DFT results

formula & symmetry & case & theory & average displacement of first-nearest-neighbor atoms away from the defect site [angstrom] & maximum host-atom displacement Δr$_{max}$ [angstrom] \\
\hline
TiRu$_6$Al$_5$ & I4/mmm & neutral aluminum-on-ruthenium antisite defect (next to 6 Al and 2 Ti), supercell of 24 atoms & r²SCAN & 0.107 & 0.176 \\